Computed values

We ran LDA on the (101) face of tetragonal U₂SbN₂ (I4/mmm, #139) (3.6 Å thick) and found that its work function is 2.73 eV.

When monoclinic cadmium tantalum niobium oxide Cd₂TaNbO₇ (Cm, #8) is calculated with r2SCAN, the onset of strong absorption (10 per μm) is 4.228 eV, the reflectance at 589 nm is 11.78 %, the refractive index at 589 nm is 2.045, the extinction coefficient at 589 nm is 0.000, the refractive index at 193 nm is 2.228 and the extinction coefficient at 193 nm is 0.793.

When the (112̄0) face of trigonal intermetallic Hf₂PdNi₃Al₂ (P3m1, #156) (10.2 Å thick) is calculated with r2SCAN+rVV10, the density of states within about 0.2 eV of the Fermi level is 0.624 states/eV per atom.

When O substituting for N (site 2 of 2) in Ta2WCN2 (P1) (1 in 12) is calculated with HSE06, the substitution energy is -0.58 eV.

When a 2D slab of 2H-VS₂ (number of layers: 4) is calculated with rev-vdW-DF2, the cleavage energy is 0.42 J/m2.

We ran r2SCAN+SOC on the (112̄0) face of rhombohedral KLaSSe (R3m, #160) (10.8 Å thick) (remark: doubtful: it includes the strain energy of another functional's geometry) and found that its surface energy is 0.69 J/m2.

When Ge_{Ga} in tetragonal intermetallic Mg₉InGa₂ (P4/mmm, #123) (site fraction 1/8) is calculated with r2SCAN-L, the density of states within about 0.4 eV of the Fermi level is 0.394 states/eV per atom.

When K2TiSnO6 (P4mm) is calculated with TASK, the density of states within about 0.4 eV of the Fermi level is 0.424 states/eV per atom, the spin polarisation near the Fermi level is -89.00 % and the largest spin moment on one atom is 0.493 μB.